First-principles data

According to r2SCAN, the rhombohedral Cu₃Ag₂ (101̄1) surface (space group R3̄m) (9.4 Å slab) has a mean nearest-neighbour (NN) spacing of 2.525 angstrom, a film thickness measured between the outermost atomic centers of 8.375 angstrom and a shortest interatomic distance of 2.426 angstrom.

According to r2SCAN, the (100) surface of AuCu3 (space group I4/mmm) (7.4 Å film) has a mean nearest-neighbour (NN) spacing of 2.578 angstrom, a film thickness measured between the outermost atomic centers of 5.716 angstrom and a shortest interatomic distance of 2.558 angstrom.

According to r2SCAN, the trigonal AlFeCu₂O₄ (101̄0) surface (space group P3̄m1) (9.8 Å slab) has a mean nearest-neighbour (NN) spacing of 1.852 angstrom, a film thickness measured between the outermost atomic centers of 9.506 angstrom and a shortest interatomic distance of 1.817 angstrom.

At the PBEsol level, the (100) surface of Fe3Al (space group I4/mmm) (8.0 Å film) shows a mean nearest-neighbour (NN) spacing of 2.393 angstrom, a film thickness measured between the outermost atomic centers of 6.330 angstrom and a shortest interatomic distance of 2.327 angstrom.

At the r2SCAN level, the (101) surface of V5GaGe2 (space group I4/mcm) (8.5 Å film) shows a mean nearest-neighbour (NN) spacing of 2.469 angstrom, a film thickness measured between the outermost atomic centers of 7.037 angstrom and a shortest interatomic distance of 2.371 angstrom.

At the r2SCAN level, the trigonal Ga₂Mn₂Si (0001) surface (space group P3̄m1) (5.0 Å slab) shows a mean nearest-neighbour (NN) spacing of 2.534 angstrom, a film thickness measured between the outermost atomic centers of 3.954 angstrom and a shortest interatomic distance of 2.488 angstrom.

At the HSE06 level, the monoclinic AgRbS₃ (001) surface (space group C2/c) (14.0 Å slab) shows a mean nearest-neighbour (NN) spacing of 2.386 angstrom, a film thickness measured between the outermost atomic centers of 13.39 angstrom and a shortest interatomic distance of 2.070 angstrom.

According to PBEsol, the (001) surface of V2Ni3 (space group Cmcm) (4.1 Å film) has a mean nearest-neighbour (NN) spacing of 2.318 angstrom, a film thickness measured between the outermost atomic centers of 1.978 angstrom and a shortest interatomic distance of 2.302 angstrom.

According to HSE06, the rhombohedral ordered Ga₀.₆Al₀.₄P₀.₈Sb₀.₂ (112̄0) surface (space group R3m) (7.9 Å slab) has a mean nearest-neighbour (NN) spacing of 2.367 angstrom, a film thickness measured between the outermost atomic centers of 7.309 angstrom and a shortest interatomic distance of 2.315 angstrom.

According to PBEsol, a (100) film of YbCuSb2 (about 13 Å thick, with Lu for the outermost Yb) has a mean nearest-neighbour (NN) spacing of 2.762 angstrom, a geometric thickness (center to center of the outermost atoms) of 11.34 angstrom and a shortest interatomic distance between a substituted site and the remainder of the film of 2.910 angstrom.

According to HSE06, the trigonal AgYSe₂ (112̄0) surface (space group P3̄m1) (4.0 Å slab) has a mean nearest-neighbour (NN) spacing of 2.746 angstrom, a film thickness measured between the outermost atomic centers of 2.564 angstrom and a shortest interatomic distance of 2.735 angstrom.

At the PBEsol level, a slab cut parallel to the (001) plane of Au₂Ca₄Sr (approximately 8 Å thick, indexed in the ordered unit cell, with Mg on the outermost Ca sites) shows a mean nearest-neighbour (NN) spacing of 2.899 angstrom, a geometric thickness (center to center of the outermost atoms) of 6.539 angstrom and a shortest interatomic distance between a substituted site and the remainder of the film of 2.641 angstrom.

At the HSE06 level, the (001) surface of RbTiSe2 (space group C2/c) (5.5 Å film) shows a mean nearest-neighbour (NN) spacing of 2.652 angstrom, a film thickness measured between the outermost atomic centers of 4.246 angstrom and a shortest interatomic distance of 2.291 angstrom.

According to HSE06+D3, a sheet of Al2B4N5P (space group R3) (2 layers) has a mean nearest-neighbour (NN) spacing of 1.555 angstrom, a geometric thickness (center to center of the outermost atoms) of 10.09 angstrom and an average layer-to-layer distance of 6.577 angstrom.

At the PBEsol level, a slab cut parallel to the (112̄0) plane of AuLaAs (approximately 9 Å thick, indexed in the ordered unit cell, with Ag on the outermost Au sites) shows a mean nearest-neighbour (NN) spacing of 2.732 angstrom, a geometric thickness (center to center of the outermost atoms) of 7.184 angstrom and a shortest interatomic distance between a substituted site and the remainder of the film of 2.632 angstrom.

At the r2SCAN level, the orthorhombic TiWO₄ (100) surface (space group P2₁2₁2) (7.0 Å slab) shows a mean nearest-neighbour (NN) spacing of 1.867 angstrom, a film thickness measured between the outermost atomic centers of 6.981 angstrom and a shortest interatomic distance of 1.819 angstrom.